Computed values

crystal, space group, functional, remark, ω_max(Γ) [1/cm]
AlAu2Y, "Fm-3m, cubic", GGA-PBEsol, without LO-TO splitting, 198
AsGa2In2Sb3, "P3m1, trigonal", r²SCAN, without LO-TO splitting, 217
Ga5InP3Sb3, "P3m1, trigonal", PET-MAD-S 1.6 (machine-learned potential), without LO-TO splitting, 362
TaVFe4Ga2, I4/mmm, GGA-PBEsol, without LO-TO splitting, 313